Simulation summary

We ran HSE06-D3(BJ)//r2SCAN+rVV10 with a ωB97M-V cluster correction on the etch step (*N)2(*NH)Si(SH) + HF(g) + H2O(g) → (*N)2(*NH)SiF + H2O(g) + H2S(g) (HF replacing SH, with H2O as the proton's relay) on β-Si₃N₄(0001) slab capped with 6.0 NH₂/nm² and 6.0 NH/nm² (1.50 nm² cell) (remark: not checked against measurements) and found that its pre-reaction coadsorption energy of the two molecules (negative values indicate binding) is -1.33 eV. We ran HSE06-D3(BJ)//r2SCAN+rVV10 with a ωB97M-V cluster correction on the reaction O-H* + Si2Cl6 + NMe3 → O-Si(SiCl3)Cl2* + NMe3·HCl (first ligand exchange; SiCl3 = trichlorosilyl) on low-cristobalite SiO₂(101) carrying 4.9 single (Q³) SiOH groups per 100 Å² (1.63 nm² cell) (remark: not checked against measurements) and found that its joint adsorption energy of both molecules before reaction, negative if bound is -1.52 eV. When the etch step (*Ge)Si(OH)3 + HF(g) + H2O(g) → *GeH + H2O(g) + SiF(OH)3(g) (HF breaking the last Si-Ge back bond, with H2O as the proton's relay) on (111)-oriented germanium in which every top surface atom carries one H atom (1.25 nm² cell) is calculated with HSE06-D3(BJ)//r2SCAN+rVV10 with a ωB97M-V cluster correction (remark: not checked against measurements), the pre-reaction coadsorption energy of the two molecules (negative values indicate binding) is -0.95 eV, the E_rxn (non-interacting products minus non-interacting reactants) is -1.09 eV, the relative energy of the adsorbed product state (separated reactants = 0) is -1.76 eV and the energy required to desorb both gaseous products is 0.68 eV.